DFT results

Compound; Space group; Case; Method; Remark; Surface energy per unit area [J/m^2]
Mo2PtPd6(1 0 0) surface; C2/m; thickness t = 11.0 Å; TM; doubtful: it includes the strain energy of another functional's geometry; 2.29